Computed values

Crystal, Symmetry, Case, Functional, Remark, Result
tetragonal Ag2SnF6, "P42/mnm, tetragonal", -, r2SCAN meta-GGA, has imaginary modes, frequency of the most unstable phonon mode -32 cm-1; maximum phonon frequency 575 cm-1; highest long-wavelength LO phonon frequency ωLO 575 cm-1
orthorhombic MgCdTeSe, "I212121, orthorhombic", holes in the valence band, r²SCAN+SOC, -, thermoelectric power (TEP) at 900 K with doping of 1e+18 per cubic centimetre 704 μV K⁻¹; thermoelectric power (TEP) at 900 K with doping of 1e+19 per cubic centimetre 507 μV K⁻¹; thermoelectric power (TEP) at 900 K with doping of 1e+20 per cubic centimetre 316 μV K⁻¹; thermoelectric power (TEP) at 900 K with doping of 1e+21 per cubic centimetre 153 μV K⁻¹
K5AuO2I2, Pbam, -, r²SCAN+rVV10, -, maximum phonon frequency 562 cm-1; highest long-wavelength LO phonon frequency ωLO 560 cm-1; DOS-weighted average phonon frequency ωav 149 cm-1; Debye temperature from the first moment of the phonon density of states 286 K; width of the widest forbidden frequency range between phonon bands 211 cm-1; zero-point energy 27.8 meV atom⁻¹
tetragonal cesium uranate, "I4/mmm, tetragonal", evaluated at temperature T = 600 K, r2SCAN meta-GGA, -, frequency ω at which the normalized cumulative κL reaches 50% 59 cm-1; frequency ω at which the normalized cumulative κL reaches 90% 464 cm-1
monoclinic MgInF5, "C2/c, monoclinic", electrons in the conduction band, HSE06+SOC, -, thermoelectric power (TEP) at 600 K with doping of 1e+18 per cubic centimetre -512 μV K⁻¹; thermoelectric power (TEP) at 600 K with doping of 1e+19 per cubic centimetre -315 μV K⁻¹; thermoelectric power (TEP) at 600 K with doping of 1e+20 per cubic centimetre -137 μV K⁻¹
tetragonal Ta5Se2, "I4/mmm, tetragonal", -, r2SCAN meta-GGA, -, ωp 3.6 eV; r.m.s. band velocity at the Fermi level 0.37 ×10⁶ m/s; logarithmic average phonon frequency ω_log 11 meV; λ-weighted rms phonon frequency √⟨ω²⟩ 14 meV; λ⟨(ħω)²⟩ 160 meV²; phonon energy ħω where cumulative λ(ω) reaches λ/2 11 meV
Ba3SrRhO6, R-3c, -, r2SCAN meta-GGA, -, DOS-weighted average phonon frequency ωav 250 cm-1; Debye temperature from the first moment of the phonon density of states 480 K; width of the widest forbidden frequency range between phonon bands 24 cm-1; zero-point energy 46.5 meV atom⁻¹; specific heat at constant volume at 298 K 0.340 kJ/(kg K)
Be2GeSiN4, I-4, -, r2SCAN meta-GGA, signs depend on the cell's orientation, piezoelectric stress coefficient e14 0.09 C/m²; piezoelectric stress coefficient e15 -0.05 C/m²; piezoelectric stress coefficient e31 -0.05 C/m²; piezoelectric stress coefficient e36 0.02 C/m²
CaVSiO5, C2/c, -, HSE06 hybrid DFT, -, electronic dielectric constant 4.14; optical refractive index 2.03; birefringence magnitude 0.331; sub-bandgap reflectance 0.116; clamped-ion polarisability 11.0 Å³ per formula unit
OsSbTe, P21/c, -, r2SCAN meta-GGA, without LO-TO splitting, ω_max(Γ) 235 cm-1
trigonal In2Ga4O9, "P-3c1, trigonal", -, r2SCAN meta-GGA, without LO-TO splitting, ω_max(Γ) 678 cm-1
hexagonal YMgIn, "P-62m, hexagonal", -, r2SCAN meta-GGA, -, highest phonon energy ħω_max 35 meV
orthorhombic BaBiO(BO3), "Pnma, orthorhombic", -, r2SCAN meta-GGA, -, mean atomic volume 15.4 Å3/atom
alpha-Si3N4, P31c, at 600 K, r2SCAN meta-GGA, -, frequency ω at which the normalized cumulative κL reaches 50% 127 cm-1; frequency ω at which the normalized cumulative κL reaches 90% 297 cm-1
orthorhombic GeNF, "Cmc21, orthorhombic", -, r²SCAN and r²SCAN+rVV10, signs depend on the cell's orientation, ionic Pockels coefficient r13 1.25 pm/V; ionic Pockels coefficient r51 1.13 pm/V; ionic Pockels coefficient r33 0.76 pm/V; ionic Pockels coefficient r23 0.99 pm/V; ionic Pockels coefficient r42 0.02 pm/V
olivine magnesium orthosilicate, -, -, r2SCAN meta-GGA, -, specific heat at constant volume at 298 K 0.829 kJ/(kg K)